Simulation summary

At the r2SCAN+rVV10 shifted to the HSE06 gap level, antimony(III) sulfide in #11 shows a refractive index n for 589 nm light polarised at 32° to the c axis of 3.38, a refractive index at 589 nm for light polarized at 28° to a of 5.20 and a nb(589 nm) of 6.60. Measurements on Sb2S3 (amorphous) find a refractive index of 2.943 (at 800 nm, ellipsometry).

At the DFT-r2SCAN level, Pd₃SrSi in #74 shows an unscreened Drude plasma energy of 3.91 eV, a minimum Drude plasma frequency over polarization directions of 3.48 eV, a percentage of solar radiation absorbed by an opaque slab of 46 %, a visible light transmittance of a 10 nm film of 27 %, a width of the hyperbolic frequency range of 0.00 eV and an avg. Im ε_inter for λ from 800 to 2500 nm of 20.

According to r2SCAN+U, manganese(II) pyrovanadate in #14 has a net spin moment of 0.00 μ_B/atom.

According to DFT-r2SCAN, Mn₃CaGe₂ in #194 has a dNN(Mn–Ge) of 2.53 Å, a distance between nearest manganese atoms of 2.68 Å and a dNN(Ca–Ge) of 3.12 Å.

At the DFT-r2SCAN level, ordered CoGa₀.₂₅Al₀.₇₅ in #47 (remark: metallic, and in good metals electrons carry most of the heat) shows a K/G of 1.39, a longitudinal wave speed cL of 7.00 km/s, a S-wave velocity VS of 4.24 km/s, a Debye-averaged speed of sound of 4.69 km/s, a Debye temperature TD of 619 K and a lower limit of lattice thermal conductivity of 1.7 W/mK.

At the DFT-r2SCAN level, AuY₈Se₄S₃ in #166 shows an average Bader charge of Y of 1.74 e, an average Bader charge of Au of -2.41 e, an average Bader charge of Se of -1.57 e and an average Bader charge of S of -1.74 e.

According to DFT-r2SCAN, IrNi₆Fe₂ in #12 has a calculated electronic band gap Eg with SOC included of 0.00 eV.

According to r2SCAN+rVV10, Bi₄Au₄Sr₃ in #71 has a distance between nearest gold atoms of 2.65 Å, a dNN(Au–Bi) of 2.73 Å and a dNN(Sr–Au) of 3.54 Å.

At the r2SCAN+rVV10 level, CdAt2 in P-3m1 shows a zz component of the Cd electric-field-gradient tensor in its principal axis system of -0.26 ×10²¹ V/m², a quadrupole asymmetry parameter for cadmium of 0.00, a zz component of the At electric-field-gradient tensor in its principal axis system of -5.94 ×10²¹ V/m² and a quadrupole asymmetry parameter for astatine of 0.00.

According to DFT-r2SCAN, HfZr2Ge2 in P4/mbm has a (ρλ)_max (worst transport axis) of 18.2 ×10⁻¹⁶ Ω m².

According to DFT-r2SCAN, AlNi₂Si in #194 has a colour parameter L* of 76, an a* of -3, a CIE b* of 5 and a CIELAB chroma C* of 5.

According to r2SCAN+rVV10, Li2MgZrTe4 in P2/m has an effective mass of electrons of 0.33 m_e.

According to DFT-HSE06, LiSb₃O₄I₂ in #38 has a calculated smallest valence-to-conduction band separation at the same k-point of 2.74 eV, a calculated electronic band gap Eg with SOC included of 1.90 eV and a calculated minimum direct band gap with spin-orbit coupling of 2.31 eV.

At the r2SCAN+U+rVV10 shifted to the HSE06 gap level, C₁₄H₂₆CoO₂₀S₂ in #2 shows a static index of refraction (electronic only) of 1.68, an electronic contribution to the dielectric constant of 2.82, a refractive index n (λ = 589 nm) of 1.72, a long-wavelength birefringence of 0.264, a birefringence at 589 nm of 0.302 and a Vd of 24.

At the DFT-r2SCAN level, Al₁₂Zn₄Ca₁₄O₃₅ in #196 shows a shear modulus μ of 53.7 GPa, a Young's modulus of 140 GPa, a Poisson coefficient of 0.31, a ρ of 3.46 g/cm³, a hydrostatic bulk modulus of 120 GPa and an elastic anisotropy index Aᵁ of 0.02.

At the DFT-HSE06 level, WCsOBr₄ in #5 shows a calculated smallest valence-to-conduction band separation at the same k-point of 1.77 eV.

At the DFT-r2SCAN level, InPt₃Nb₁₂ in #47 shows a formation enthalpy of -0.36 eV atom⁻¹.

According to DFT-r2SCAN, AuPt₄Y₂Ge₃ in #115 has an average volume per atom of 18.6 Å3/atom.

At the DFT-r2SCAN level, the 193Ir Mössbauer spectrum of LaTaIr in P4/nmm shows an Ir Mössbauer shift δ (w.r.t. Ir metal) of 2.55 mm/s.

According to DFT-r2SCAN, Nb4AuGaC2 in P-6m2 (remark: metallic, and in good metals electrons carry most of the heat) has an electron thermal conductivity ke at 300 K (WF law) of 25 W/mK, a K/G of 1.99, a longitudinal wave speed cL of 5.97 km/s, a S-wave velocity VS of 3.28 km/s, a Debye-averaged speed of sound of 3.65 km/s, a Debye temperature TD of 444 K and a lower limit of lattice thermal conductivity of 1.2 W/mK.

According to DFT-r2SCAN, Ga₄AgSr₂Ge₃ in #115 has a width of the hyperbolic frequency range of 0.05 eV and an avg. Im ε_inter for λ from 800 to 2500 nm of 33.

According to DFT-r2SCAN, CrVP₄ in #8 has a net spin moment of 0.00 μ_B/atom.

According to DFT-r2SCAN, SrCuAgSn2 in I-4m2 has a number of electrons in occupied 5p states per Sn atom of 3.4 and a band center ε_5p − EF of occupied Sn states of -2.50 eV.

At the r2SCAN+rVV10 level, neptunium(IV) bromide in #13 shows a density of states effective mass for electrons of 4.1 m_e, an electron effective density of states (Nc) at 300 K of 2.1e+20 cm⁻³, an energy separation to the next conduction band of the same spin of 0.05 eV, an energy of the opposite-spin conduction band minimum above the CBM of 0.91 eV, a hole eff. mass of 4.6 m_e and a hole DOS effective mass of 2.6 m_e.

At the r2SCAN+U level, V₃CrMg₂O₁₁ in #2 shows a number of electrons in occupied 3d states per Cr atom of 4.0, a normalized first moment of the occupied Cr 3d projected density of states about the VBM of -2.10 eV, a number of electrons in occupied 3d states per V atom of 2.9, a normalized first moment of the occupied V 3d projected density of states about the VBM of -3.80 eV, a number of electrons in occupied 2p states per O atom of 4.9 and a normalized first moment of the occupied O 2p projected density of states about the VBM of -2.89 eV.

According to r2SCAN+U, Ca2NiO4 in I4/mmm has a net spin moment of 0.00 μ_B/atom.

At the DFT-r2SCAN level, GdSO₄Cl in #14 shows a formation enthalpy of -2.36 eV atom⁻¹.

At the DFT-HSE06 level, Bi₂AgNaS₄ in #119 shows a calculated smallest valence-to-conduction band separation at the same k-point of 0.95 eV, a calculated electronic band gap Eg with SOC included of 0.06 eV and a calculated minimum direct band gap with spin-orbit coupling of 0.06 eV.

According to DFT-r2SCAN, Bi₂MoZr₆ in #189 has a shear modulus μ of 43.8 GPa, a Young's modulus of 116 GPa, a Poisson coefficient of 0.32, a ρ of 8.57 g/cm³, a hydrostatic bulk modulus of 105 GPa and an elastic anisotropy index Aᵁ of 0.77.

According to DFT-r2SCAN, PtFe₄Zr in #216 has an intensity reflection coefficient at 450 nm of 53 %, an intensity reflection coefficient at 550 nm of 60 %, an intensity reflection coefficient at 633 nm of 63 % and an intensity reflection coefficient at 650 nm of 63 %.

At the DFT-r2SCAN level, Mn₆ScGe₆ in #191 shows an intensity reflection coefficient at 450 nm of 47 %, an intensity reflection coefficient at 550 nm of 48 %, an intensity reflection coefficient at 633 nm of 56 % and an intensity reflection coefficient at 650 nm of 56 %.

According to r2SCAN+U, CaCoSi2O6 in C2/c has a bulk modulus K of 119 GPa.